Simulation summary

crystal & symmetry & case & theory & remark & result \\
\hline
GaAl$_{5}$As$_{2}$Sb$_{4}$ & P3m1, No. 156 & neutral Ga-site vacancy, vs. pure elements, 48 atoms/cell & r²SCAN & doubtful & defect formation enthalpy ΔH$_{f}$ 2.34 eV \\
ScZnIn(11-20) surface & P6$_{3}$mc, No. 186 & 8.9 Å thick & BEEF-vdW & - & mean density of states in a window of roughly ±0.2 eV centred on E$_{F}$ 0.805 states/eV per atom \\
tungstia & P-42$_{1}$m, No. 113 & W-site Li, 1/8 substitution & r²SCAN & - & lattice parameter a 7.729 Å; lattice parameter c 3.708 Å; avg. dopant–NN distance (6 neighbors) 2.192 Å; relative change in mean atomic volume -0.695 % \\
silver sesquioxide & Fdd2, No. 43 & - & r²SCAN & doubtful & hole effective mass (harmonic mean over directions) 2.955 m_0 \\
CaZn4Al2 & I4/mmm & (101) surface, 8.2 Å film & optB88-vdW & doubtful & mean density of states in a window of roughly ±0.2 eV centred on E$_{F}$ 0.421 states/eV per atom \\
aluminium & I4/mmm, No. 139 & - & rVV10 & doubtful & mean density of states in a window of roughly ±0.4 eV centred on E$_{F}$ 0.381 states/eV per atom \\
FeCo2Ga & Fm-3m & - & MS1 & - & mean density of states in a window of roughly ±0.4 eV centred on E$_{F}$ 0.441 states/eV per atom; spin polarisation of the electronic states near the Fermi level -0.60 %; maximum spin magnetic moment on a single atom 2.790 μB \\
Rb$_{2}$ReFCl$_{5}$ & I4mm, No. 107 & Cl-site Br (site 1 of 2), 1/20 substitution & r²SCAN+D3(BJ) & - & cell spin magnetic moment 12 μB; maximum spin magnetic moment on a single atom 1.611 μB \\